Calculated properties

| Crystal | Symmetry | Functional | Result |
|---|---|---|---|
| LuY2Ga3O9 | P63cm | DFT-r2SCAN | theoretical density 6.45 g/cm³; energy relative to competing phases 36 meV atom⁻¹; atomization energy per atom 6.10 eV per atom |
| SnSbSe3 | P21/m | r²SCAN+rVV10 | theoretical density 5.69 g/cm³; energy relative to competing phases 64 meV atom⁻¹; atomization energy per atom 3.18 eV per atom; DOS at the Fermi level 0.44 per eV per atom |
| AgAuGa2Te4 | I-42m, no. 121 | r²SCAN+rVV10 | theoretical density 6.62 g/cm³; atomization energy per atom 3.12 eV per atom; DOS at the Fermi level 0.012 per eV per atom |
| ScPt2Si | Cmcm | DFT-PBEsol | theoretical density 12.31 g/cm³; DOS at the Fermi level 0.27 per eV per atom |
| CdZn3Sb8O16 | C2 | r²SCAN+rVV10 | theoretical density 5.82 g/cm³; energy relative to competing phases 44 meV atom⁻¹; atomization energy per atom 4.11 eV per atom |
| KLa5Ti5O18 | R3 | DFT-PBEsol | theoretical density 6.03 g/cm³ |
| WMo2O6 | P-31m, no. 162 | r²SCAN+U | theoretical density 7.72 g/cm³; energy relative to competing phases 16 meV atom⁻¹ |
| TmB2C | R-3m, no. 166 | DFT-r2SCAN | theoretical density 7.74 g/cm³; energy relative to competing phases 73 meV atom⁻¹; DOS at the Fermi level 0.20 per eV per atom |